First-principles data

O4Rb4Th (C2/m) was studied in DFT (r2SCAN), where its mean Bader charge (Rb) equals 0.78 e, its mean Bader charge (Th) equals 2.62 e and its mean Bader charge (O) equals -1.44 e. DyRb3Sc2Te6 (C2/m) was studied in r2SCAN+rVV10, where its mean Bader charge (Rb) equals 0.77 e, its mean Bader charge (Dy) equals 1.79 e, its mean Bader charge (Sc) equals 1.73 e and its mean Bader charge (Te) equals -1.26 e. Within DFT (r2SCAN), Ag2GeNiS4 (P1) is found to have a mean Bader charge (Ag) of 0.45 e, a mean Bader charge (Ni) of 0.81 e, a mean Bader charge (Ge) of 1.39 e and a mean Bader charge (S) of -0.78 e. Within r2SCAN+rVV10, C10H12N2O5 (P21) is found to have a mean Bader charge (C) of 0.64 e, a mean Bader charge (H) of 0.17 e, a mean Bader charge (O) of -1.17 e and a mean Bader charge (N) of -1.32 e. MgPt6W (P4/mmm) was studied in DFT (r2SCAN), where its mean Bader charge (Mg) equals 1.65 e, its mean Bader charge (W) equals 1.46 e and its mean Bader charge (Pt) equals -0.52 e. Within r2SCAN+U, F5OV2 (P1) is found to have a mean Bader charge (V) of 2.24 e, a mean Bader charge (O) of -0.90 e and a mean Bader charge (F) of -0.71 e. Within r2SCAN+rVV10, C13H16N4O4S (P-1) is found to have a mean Bader charge (C) of 0.28 e, a mean Bader charge (H) of 0.22 e, a mean Bader charge (O) of -0.87 e, a mean Bader charge (N) of -0.90 e and a mean Bader charge (S) of -0.14 e. F2In2O5Sr3 (I4/mmm) was studied in DFT (r2SCAN), where its mean Bader charge (Sr) equals 1.64 e, its mean Bader charge (In) equals 1.96 e, its mean Bader charge (O) equals -1.42 e and its mean Bader charge (F) equals -0.87 e. Within r2SCAN+rVV10, InBr (indium monobromide) (I41/amd) is found to have a mean Bader charge (In) of 0.69 e and a mean Bader charge (Br) of -0.69 e. Within DFT (r2SCAN), AgGaSr2 (P21/m) is found to have a mean Bader charge (Sr) of 1.28 e, a mean Bader charge (Ag) of -1.22 e and a mean Bader charge (Ga) of -1.35 e. Within DFT (r2SCAN), NiPd2Pt (P4/mmm) is found to have a mean Bader charge (Ni) of 0.43 e, a mean Bader charge (Pd) of -0.03 e and a mean Bader charge (Pt) of -0.38 e. Within DFT (r2SCAN), H6NdRh (R-3m) is found to have a mean Bader charge (Nd) of 2.05 e, a mean Bader charge (Rh) of 0.03 e and a mean Bader charge (H) of -0.35 e. Cr5Se2Te6 (C2/m) was studied in DFT (r2SCAN), where its mean Bader charge (Cr) equals 1.04 e, its mean Bader charge (Te) equals -0.61 e and its mean Bader charge (Se) equals -0.78 e. B2MoV2 (P4/mbm) was studied in DFT (r2SCAN), where its mean Bader charge (V) equals 1.13 e, its mean Bader charge (Mo) equals 0.07 e and its mean Bader charge (B) equals -1.16 e. BPd5Sc (P4/mmm) was studied in DFT (r2SCAN), where its mean Bader charge (Sc) equals 1.65 e, its mean Bader charge (Pd) equals -0.34 e and its mean Bader charge (B) equals 0.07 e. CoPd4Pt4 (I4/mmm) was studied in DFT (r2SCAN), where its mean Bader charge (Co) equals 0.75 e, its mean Bader charge (Pd) equals 0.04 e and its mean Bader charge (Pt) equals -0.23 e. Within DFT (r2SCAN), Y4P3S (I4/mmm) is found to have a mean Bader charge (Y) of 1.84 e, a mean Bader charge (P) of -1.94 e and a mean Bader charge (S) of -1.55 e. Cu2PdSiTe4 (I-42m) was studied in r2SCAN+rVV10, where its mean Bader charge (Cu) equals 0.20 e, its mean Bader charge (Pd) equals -0.18 e, its mean Bader charge (Si) equals 0.72 e and its mean Bader charge (Te) equals -0.24 e. Within r2SCAN+U, MnFe3O5 (Cmcm) is found to have a mean Bader charge (Mn) of 1.54 e, a mean Bader charge (Fe) of 1.74 e and a mean Bader charge (O) of -1.35 e. Fe4V3 (R-3) was studied in DFT (r2SCAN), where its mean Bader charge (V) equals 0.81 e and its mean Bader charge (Fe) equals -0.61 e. Sm-type thulium was studied in DFT (r2SCAN), where its mean Bader charge (Tm) equals 0.02 e. Within DFT (r2SCAN), Al3C3Cr2Ta4 (C2/c) is found to have a mean Bader charge (Ta) of 1.12 e, a mean Bader charge (Cr) of 0.67 e, a mean Bader charge (Al) of -0.08 e and a mean Bader charge (C) of -1.85 e. Ca2Cu4Ga3Mg (P-4m2) was studied in DFT (r2SCAN), where its mean Bader charge (Ca) equals 1.40 e, its mean Bader charge (Mg) equals 1.45 e, its mean Bader charge (Cu) equals -0.77 e and its mean Bader charge (Ga) equals -0.39 e. Within DFT (r2SCAN), Al2La3Zn (P-3m1) is found to have a mean Bader charge (La) of 1.11 e, a mean Bader charge (Zn) of -0.90 e and a mean Bader charge (Al) of -1.22 e.